| formula | symmetry | theory | adsorption energy of OH by HSE06 [eV] |
|---|---|---|---|
| (01-12) Ta2MgSr3O9 surface | P-3m1 | the study of adsorption in HSE06 (starting from r2SCAN's structures) | 1.13 |